Relaxed structures from a DFT study of an ordered monolayer of the amine C10H6F17N (R-NH2 → RNH2*, R = 1H,1H,2H,2H-perfluorodecyl) on bare α-Al2O3(1-102)

They can include metastable forms, forms that only their symmetry keeps from distorting, and reference structures, such as a clean host or a free molecule. Many lattices were held, and may come from another functional. Learned potentials proposed many of the starting structures, and made any amorphous part.

A slab (36 Al, 20 C, 34 F, 12 H, 2 N and 54 O atoms), relaxed in rev-vdW-DF2 with the first 30 atoms held:
158
Lattice="-5.94 9.0178 0 -6.6137 -2.2544 0 0 0 42" pbc="T T F"
O -4.201 0.615 1
O -2.243 2.468 1
O -8.386 2.869 1
O -6.427 4.723 1
O -10.612 6.977 1
O -5.957 7.378 1
Al -5.548 -0.554 1.405
Al -2.478 0.701 1.405
Al -6.662 2.955 1.405
Al -3.119 3.955 1.405
Al -10.847 5.209 1.405
Al -7.303 6.209 1.405
O -7.185 -1.349 1.92
O -6.425 1.151 1.92
O -4.756 3.16 1.92
O -8.941 5.415 1.92
O -3.996 5.66 1.92
O -8.181 7.914 1.92
Al -7.914 0.315 2.686
Al -4.635 1.457 2.686
Al -8.82 3.712 2.686
Al -5.485 4.824 2.686
Al -9.669 7.078 2.686
Al -6.391 8.221 2.686
O -4.839 -0.501 3.135
O -2.823 1.323 3.135
O -9.023 1.754 3.135
O -7.008 3.577 3.135
O -11.192 5.831 3.135
O -6.594 6.263 3.135
O -7.322 -0.105 4.432
O -5.311 1.719 4.43
O -9.494 3.973 4.43
O -4.892 4.404 4.429
O -9.08 6.658 4.427
O -7.068 8.486 4.428
Al -5.507 -0.198 4.824
Al -2.209 0.93 4.823
Al -6.388 3.176 4.818
Al -3.079 4.302 4.82
Al -10.571 5.437 4.82
Al -7.27 6.563 4.816
O -3.702 0.095 5.539
O -7.886 2.346 5.536
O -2.954 2.597 5.536
O -7.136 4.853 5.531
O -5.459 6.859 5.527
O -11.32 7.109 5.535
Al -8.63 4.017 6.24
Al -5.337 5.155 6.236
Al -6.204 8.532 6.235
Al -7.752 0.634 6.25
Al -4.445 1.759 6.263
Al -9.524 7.41 6.258
O -5.94 0.541 6.637
O -1.349 0.97 6.631
O -5.523 3.229 6.621
O -3.523 5.059 6.628
O -9.703 5.477 6.628
O -7.706 7.306 6.614
O -8.452 0.931 7.926
O -8.006 3.604 7.932
O -6.029 5.443 7.933
O -5.584 8.104 7.915
O -4.222 -1.341 7.959
O -3.855 1.379 7.963
Al -7.15 6.894 8.342
Al -5.294 0.126 8.4
Al -2.062 1.232 8.375
Al -9.555 2.366 8.357
Al -6.179 3.459 8.351
Al -10.366 5.777 8.37
O -6.831 -0.706 9.121
O -1.885 -0.469 9.122
O -6.105 1.785 9.145
O -4.424 3.817 9.129
O -10.268 4.047 9.145
O -8.588 6.017 9.149
Al -7.711 0.978 9.649
Al -5.287 5.514 9.642
Al -5.946 8.783 9.607
Al -8.359 4.231 9.656
Al -4.21 2.016 9.867
Al -9.438 7.722 9.883
O -4.432 0.206 10.111
O -2.42 2.054 10.111
O -8.605 2.471 10.113
O -6.629 4.33 10.148
O -10.854 6.551 10.095
O -6.184 6.995 10.124
H -7.496 7.285 11.267
H -5.784 3.144 11.392
N -4.937 2.586 11.648
N -8.467 7.474 11.637
H -2.516 -0.634 12.116
H -5.234 1.718 12.112
H -3.911 4.366 12.083
H -8.513 5.435 12.098
H -10.88 6.254 12.148
H -3.025 2.902 12.457
C -4.025 3.36 12.516
C -8.771 6.385 12.596
C -10.23 6.294 13.041
F -4.8 -0.391 13.204
H -8.106 6.46 13.47
F -0.474 0.54 13.647
H -10.356 5.363 13.616
F -6.796 3.31 13.722
F -5.851 5.328 13.653
C -4.72 -1.58 13.923
C -4.431 3.429 13.991
C -5.771 4.079 14.252
H -4.467 2.417 14.428
H -3.664 3.996 14.543
C -6.103 -1.814 14.608
F -9.74 7.671 14.932
F -5.444 8.185 15.11
F -6.219 0.445 15.375
F -8.418 4.454 15.385
F -2.102 2.148 15.489
C -6.456 -0.84 15.777
C -6.049 4.273 15.774
F -7.315 6.278 15.999
F -1.785 0.04 16.104
C -7.411 4.93 16.182
C -1.337 1.314 16.265
F -5.044 5.054 16.283
F -5.982 3.035 16.362
F -5.642 -1.126 16.833
F -9.821 5.844 17.238
F -3.825 1.093 17.56
C -7.806 4.646 17.674
C -1.52 1.713 17.768
F -3.344 3.25 17.765
F -8.28 3.366 17.752
F -7.402 0.585 18.009
C -3.008 1.994 18.182
C -8.905 5.619 18.223
F -1.047 0.689 18.538
F -6.696 4.761 18.458
F -8.311 6.802 18.56
F -10.597 4.153 19.027
F -5.613 2.124 19.48
C -9.665 5.048 19.471
F -10.931 7.083 19.488
C -3.242 1.889 19.728
F -3.277 0.573 20.076
C -4.569 2.546 20.23
F -4.493 3.891 20.17
F -8.777 4.396 20.278
C -10.388 6.147 20.322
F -2.208 2.5 20.381
F -5.99 7.478 20.479
F -9.472 6.751 21.129
C -11.541 5.598 21.225
F -4.777 2.181 21.514
F -4.494 6.791 21.943
F -11.934 6.573 22.073

A slab (24 Al, 10 C, 17 F, 6 H, 1 N and 36 O atoms), relaxed in rev-vdW-DF2 with the first 20 atoms held:
94
Lattice="-1.7554 6.7633 0 -6.6137 -2.2544 0 0 0 42" pbc="T T F"
O -4.201 0.615 1
O -2.243 2.468 1
O -6.427 4.723 1
O -1.772 5.124 1
Al -5.548 -0.554 1.405
Al -2.478 0.701 1.405
Al -6.663 2.955 1.405
Al -3.119 3.955 1.405
O -0.571 0.906 1.92
O -6.425 1.151 1.92
O -4.756 3.16 1.92
O -3.996 5.66 1.92
Al -4.635 1.457 2.686
Al -1.3 2.569 2.686
Al -5.485 4.824 2.686
Al -2.206 5.966 2.686
O -4.839 -0.501 3.135
O -2.823 1.323 3.135
O -7.008 3.577 3.135
O -2.41 4.008 3.135
O -5.312 1.719 4.431
O -0.708 2.15 4.43
O -4.895 4.404 4.428
O -2.882 6.23 4.429
Al -5.507 -0.203 4.821
Al -2.206 0.927 4.821
Al -6.386 3.185 4.821
Al -3.084 4.305 4.819
O -3.702 0.093 5.534
O -2.952 2.598 5.534
O -1.272 4.603 5.53
O -7.135 4.854 5.536
Al -4.453 1.764 6.243
Al -1.142 2.899 6.243
Al -2.015 6.271 6.238
Al -5.337 5.154 6.26
O -5.944 0.538 6.636
O -1.338 0.972 6.625
O -5.525 3.228 6.629
O -3.52 5.054 6.621
O -3.833 1.352 7.926
O -1.83 3.191 7.929
O -8.017 3.611 7.927
O -4.23 -1.334 7.964
Al -5.327 0.096 8.381
Al -2.023 1.229 8.352
Al -6.187 3.528 8.382
Al -2.957 4.635 8.354
O -6.846 -0.703 9.147
O -1.888 -0.456 9.132
O -6.091 1.799 9.14
O -4.413 3.773 9.14
Al -1.76 6.508 9.644
Al -4.194 1.988 9.656
Al -1.091 3.253 9.662
Al -5.251 5.493 9.89
O -4.436 0.243 10.117
O -2.459 2.081 10.096
O -6.669 4.316 10.116
O -2.011 4.729 10.112
H -3.398 4.715 11.325
H -1.775 0.899 11.544
N -4.349 5.041 11.632
H -4.882 4.222 11.952
F -7.224 0.858 12.238
H -0.454 -0.09 12.342
C -1.471 0.336 12.454
C -2.495 -0.764 12.759
H -3.484 -0.307 12.904
F -5.781 -0.226 13.517
C -7.058 0.253 13.466
C -1.431 1.309 13.605
F -5.391 2.579 13.716
H -3.97 5.47 13.682
F -2.685 1.87 13.806
F -1.604 4.497 14.117
C -7.26 1.367 14.564
F -1.082 0.654 14.774
C -5.975 2.19 14.894
F -6.591 4.492 14.897
F -5.111 1.386 15.574
F -1.075 3.049 15.722
C -6.27 3.478 15.754
F -3.928 3.891 15.869
F -3.155 -0.488 16.191
F -7.329 3.243 16.577
C -5.061 3.941 16.633
C -5.218 5.4 17.187
F -4.755 -1.154 17.576
F -4.925 3.082 17.684
F -3.025 5.347 18.152
C -4.298 5.725 18.409
F -2.566 0.295 18.631
F -4.73 5.095 19.52

A slab (24 Al, 10 C, 17 F, 6 H, 1 N and 36 O atoms), relaxed in rev-vdW-DF2 with the first 20 atoms held:
94
Lattice="4.1846 -2.2544 0 4.8583 9.0178 0 0 0 42" pbc="T T F"
O 1.942 0.214 1
O 2.412 2.869 1
O 4.371 4.723 1
O 4.842 7.378 1
Al 1.066 1.7 1.405
Al 4.136 2.955 1.405
Al 3.495 6.209 1.405
Al 6.565 7.464 1.405
O 3.613 -1.349 1.92
O 4.373 1.151 1.92
O 6.042 3.16 1.92
O 6.802 5.66 1.92
Al 2.884 0.315 2.686
Al 6.163 1.457 2.686
Al 5.314 4.824 2.686
Al 8.592 5.966 2.686
O 1.775 1.754 3.135
O 3.79 3.577 3.135
O 4.204 6.263 3.135
O 6.22 8.086 3.135
O 3.478 -0.106 4.431
O 5.487 1.719 4.431
O 5.903 4.402 4.431
O 7.916 6.228 4.428
Al 1.109 2.056 4.824
Al 4.407 3.175 4.821
Al 7.715 4.303 4.818
Al 6.837 7.689 4.818
O 1.234 0.341 5.529
O 2.912 2.349 5.539
O 3.658 4.852 5.537
O 5.339 6.853 5.532
Al 3.042 0.64 6.242
Al 5.46 5.142 6.241
Al 4.599 8.526 6.236
Al 2.169 4.019 6.269
O 2.846 -1.289 6.626
O 4.855 0.543 6.633
O 5.264 3.225 6.633
O 7.275 5.054 6.623
O 2.359 0.925 7.922
O 4.783 5.435 7.931
O 5.208 8.112 7.925
O 2.767 3.627 7.972
Al 2.17 -1.027 8.356
Al 5.469 0.15 8.385
Al 4.572 3.472 8.377
Al 7.863 4.622 8.351
O 3.968 -0.722 9.142
O 4.694 1.769 9.143
O 6.386 3.807 9.129
O 7.154 6.291 9.143
Al 5.526 5.496 9.645
Al 3.075 0.965 9.661
Al 4.873 8.758 9.672
Al 2.397 4.277 9.865
O 1.743 -0.213 10.085
O 2.207 2.442 10.12
O 4.189 4.319 10.139
O 4.63 6.977 10.098
H 4.936 3.104 11.331
N 5.741 2.499 11.629
H 7.474 4.723 11.615
H 5.376 1.591 11.946
H 5.794 5.121 12.214
C 6.749 4.612 12.45
F 8.696 6.922 12.635
C 6.494 3.128 12.738
H 3.268 4.852 12.857
F 6.561 7.412 12.946
C 7.636 6.802 13.512
H 5.934 3.026 13.678
C 7.297 5.279 13.689
F 2.702 0.685 13.884
F 4.247 6.879 14.12
F 4.82 0.122 14.155
C 3.572 0.04 14.712
F 6.378 5.178 14.719
C 3.159 -1.478 14.841
F 3.656 2.953 15.16
F 4.205 -2.15 15.398
F 6.955 7.48 15.695
F 5.577 2.076 15.832
C 3.583 0.773 16.114
C 4.251 2.192 16.132
F 2.294 0.933 16.519
F 4.365 5.153 16.616
F 4.231 -0.021 17.012
C 4.136 2.935 17.514
F 6.173 4.216 17.452
C 4.835 4.334 17.58
F 2.824 3.131 17.818
F 4.696 2.157 18.484
F 4.564 4.88 18.787

A slab (24 Al, 10 C, 17 F, 6 H, 1 N and 36 O atoms), relaxed in rev-vdW-DF2 with the first 20 atoms held:
94
Lattice="8.3691 -4.5089 0 2.4292 4.5089 0 0 0 42" pbc="T T F"
O 6.126 -2.041 1
O 1.942 0.214 1
O 6.597 0.615 1
O 2.412 2.869 1
Al 5.25 -0.554 1.405
Al 8.32 0.701 1.405
Al 1.066 1.7 1.405
Al 4.136 2.955 1.405
O 7.798 -3.603 1.92
O 3.613 -1.349 1.92
O 8.557 -1.103 1.92
O 4.373 1.151 1.92
Al 7.069 -1.94 2.686
Al 10.348 -0.797 2.686
Al 2.884 0.315 2.686
Al 6.163 1.457 2.686
O 5.96 -0.501 3.135
O 7.975 1.322 3.135
O 1.775 1.754 3.135
O 3.791 3.577 3.135
O 7.661 -2.361 4.431
O 9.67 -0.536 4.433
O 3.474 -0.105 4.428
O 5.487 1.72 4.428
Al 5.285 -0.203 4.817
Al 8.594 0.926 4.819
Al 1.105 2.048 4.821
Al 4.408 3.182 4.822
O 5.419 -1.911 5.533
O 7.097 0.093 5.53
O 1.23 0.341 5.536
O 2.91 2.345 5.535
Al 7.224 -1.611 6.245
Al 6.35 1.765 6.236
Al 2.163 4.013 6.247
Al 3.032 0.641 6.258
O 7.028 -3.538 6.63
O 9.035 -1.718 6.638
O 2.845 -1.285 6.626
O 4.851 0.543 6.618
O 6.541 -1.315 7.936
O 6.973 1.345 7.923
O 2.77 3.617 7.931
O 2.38 0.911 7.957
Al 6.358 -3.278 8.364
Al 2.163 -0.999 8.374
Al 5.416 0.132 8.35
Al 1.283 2.342 8.378
O 3.961 -0.727 9.136
O 4.729 1.795 9.121
O 8.131 -2.971 9.15
O 8.884 -0.462 9.153
Al 6.622 2.002 9.636
Al 7.264 -1.258 9.681
Al 2.408 4.24 9.678
Al 3.122 0.959 9.845
O 5.912 -2.425 10.108
O 1.704 -0.212 10.108
O 6.369 0.237 10.13
O 2.16 2.471 10.084
H 4.993 0.478 11.395
N 4.002 0.707 11.648
H 4.111 2.783 11.891
H 3.616 -0.117 12.126
H 1.77 1.779 12.134
C 3.876 1.905 12.52
F 8.351 -0.302 12.628
F 2.457 4.343 12.665
C 2.424 1.985 12.997
H 4.573 1.861 13.37
C 2.042 3.342 13.526
F 8.281 -2.239 13.692
C 8.849 -0.996 13.702
H 2.211 1.242 13.784
F 6.134 -0.881 14.302
F 6.691 1.264 14.33
F 2.67 3.6 14.737
C 8.367 -0.295 15.011
C 6.831 0.07 14.987
F 9.063 0.857 15.212
F 4.011 0.191 15.475
F 8.608 -1.144 16.055
F 4.852 2.15 16.099
C 6.206 0.209 16.419
C 4.765 0.828 16.427
F 1.86 1.157 16.849
F 6.138 -1.029 16.987
F 7.027 1.004 17.167
C 4.017 0.706 17.798
F 2.888 2.834 17.842
C 2.672 1.503 17.875
F 3.723 -0.605 18.031
F 4.833 1.163 18.792
F 2.055 1.194 19.036

A slab (24 Al, 10 C, 17 F, 6 H, 1 N and 36 O atoms), relaxed in rev-vdW-DF2 with the first 20 atoms held:
94
Lattice="-1.7554 6.7633 0 -6.6137 -2.2544 0 0 0 42" pbc="T T F"
O -4.201 0.615 1
O -2.243 2.468 1
O -6.427 4.723 1
O -1.772 5.124 1
Al -5.548 -0.554 1.405
Al -2.478 0.701 1.405
Al -6.663 2.955 1.405
Al -3.119 3.955 1.405
O -0.571 0.906 1.92
O -6.425 1.151 1.92
O -4.756 3.16 1.92
O -3.996 5.66 1.92
Al -4.635 1.457 2.686
Al -1.3 2.569 2.686
Al -5.485 4.824 2.686
Al -2.206 5.966 2.686
O -4.839 -0.501 3.135
O -2.823 1.323 3.135
O -7.008 3.577 3.135
O -2.41 4.008 3.135
O -5.311 1.722 4.429
O -0.709 2.15 4.429
O -4.893 4.403 4.431
O -2.881 6.228 4.428
Al -5.508 -0.202 4.82
Al -2.204 0.923 4.818
Al -6.392 3.181 4.821
Al -3.078 4.312 4.821
O -3.702 0.094 5.533
O -2.951 2.6 5.53
O -1.273 4.604 5.537
O -7.137 4.852 5.533
Al -4.446 1.771 6.243
Al -1.151 2.896 6.24
Al -5.328 5.145 6.24
Al -2.012 6.272 6.26
O -5.948 0.546 6.622
O -1.339 0.971 6.624
O -5.533 3.225 6.633
O -3.517 5.057 6.63
O -4.256 -1.325 7.921
O -3.822 1.359 7.929
O -1.828 3.184 7.929
O -8.041 3.628 7.964
Al -5.357 0.117 8.35
Al -2 1.211 8.357
Al -6.243 3.497 8.376
Al -2.902 4.668 8.382
O -6.84 -0.697 9.134
O -6.076 1.786 9.128
O -4.398 3.798 9.135
O -1.912 -0.478 9.153
Al -1.094 3.241 9.643
Al -4.18 2.01 9.664
Al -5.282 5.484 9.651
Al -1.776 6.532 9.892
O -4.406 0.219 10.086
O -2.442 2.054 10.125
O -6.61 4.329 10.109
O -1.974 4.701 10.121
H -1.641 0.896 11.39
H -5.798 0.111 11.455
N -0.839 0.284 11.678
F -5.171 2.429 11.755
H -2.979 6.154 12.007
C -6.337 0.093 12.429
H -7.257 0.706 12.385
C -6.672 -1.353 12.785
H -5.744 -1.928 12.907
F -4.085 4.299 12.901
C -5.263 2.281 13.13
F -4.136 0.168 13.355
C -5.391 0.744 13.415
F -2.899 2.518 13.508
F -6.435 2.868 13.511
H -0.628 0.854 13.728
C -4.087 3.168 13.68
F -2.295 5.019 14.649
F -5.823 0.601 14.722
C -4.195 3.648 15.164
F -5.212 4.554 15.246
C -2.871 4.328 15.68
F -4.476 2.582 15.963
F -2.012 3.351 16.088
F -1.904 -0.289 16.351
F -7.371 3.581 16.702
C -3.099 5.334 16.858
F -6.728 -0.899 17.553
C -1.774 5.717 17.607
F -3.962 4.778 17.756
C -0.094 0.302 18.397
F -1.465 4.725 18.487
F -5.617 -1.849 19.187
F -1.202 0.333 19.172
